DFT results

Within r2SCAN+rVV10, Ga₂BaPo₄ (I422, #97) is found to have an electrons per atom (filled shells, Po 6p) of 4.5 and a band centre from the valence band top (filled shells, Po 6p) of -2.00 eV.
ZnInGaTe2S2 (C2) was studied in r2SCAN+rVV10, where its field gradient Vzz (Zn) equals -1.70 ×10²¹ V/m², its field gradient's asymmetry (Zn) equals 0.76, its quadrupole coupling size (Zn) equals 5.01 MHz, its highest NQR line (Zn) equals 1.38 MHz, its field gradient Vzz (In) equals -4.27 ×10²¹ V/m² and its field gradient's asymmetry (In) equals 0.06.
CuF₃ (P6₃22, #182) was studied in r²SCAN, where its hole mass (in the ab plane) equals 3.0 m_e and its hole mass (along c) equals 3.1 m_e.
KFeNO₇P (P1̄, #2) was studied in r2SCAN+U, where its mean Bader basin volume (K) equals 21.0 Å³, its mean Bader basin volume (Fe) equals 7.9 Å³, its mean Bader basin volume (P) equals 2.8 Å³, its mean Bader basin volume (N) equals 5.6 Å³ and its mean Bader basin volume (O) equals 15.4 Å³.
Nb₁₄TaZr (Cmmm, #65) was studied in r²SCAN, where its states at Fermi level with spin-orbit coupling equals 1.43 per eV per atom and its cohesive energy with spin-orbit coupling equals 6.35 eV/atom.
Within HSE06, PrMn7O12 (R-3) (remark: 4f levels left out) is found to have a calculated gap of one spin of 4.92 eV.
BiSr₂F (Cmce, #64) was studied in HSE06, where its calculated least direct gap equals 1.12 eV, its calculated band gap with spin-orbit coupling equals 0.54 eV and its calculated least direct gap with spin-orbit coupling equals 0.84 eV.
InRb₄AsCl₁₂ (P4/mmm, #123) was studied in r2SCAN+rVV10, where its hole mass (in the ab plane) equals 1.4 m_e.